We ran r²SCAN+rVV10 on ordered HgSe₀.₅S₀.₅ (P3m1, #156) and found that its magnetization M is 0.00 Bohr magnetons per atom.
We ran r²SCAN+U on SrCo₂(AsO₄)₂ (P-1, #2) and found that its magnetization M is 0.00 Bohr magnetons per atom.
We ran r²SCAN+U on BaCo₃(P₂O₇)₂ (P2₁/c, #14) and found that its magnetization M is 0.00 Bohr magnetons per atom.
We ran HSE06 on HgTeO₄ (P2/c, #13) and found that its magnetization M is 0.00 Bohr magnetons per atom.
We ran r2SCAN on LuTaN2 (P63/mmc) and found that its magnetization M is 0.00 Bohr magnetons per atom.
When BaSe₃ (P-42₁m, #113) is calculated with HSE06, the magnetization M is 0.00 Bohr magnetons per atom.
We ran r²SCAN+rVV10 on SbAs₂S₄ (P1, #1) and found that its magnetization M is 0.00 Bohr magnetons per atom.
We ran r2SCAN on Ga₃PSe₃ (Pmn2₁, #31) and found that its magnetization M is 0.00 Bohr magnetons per atom.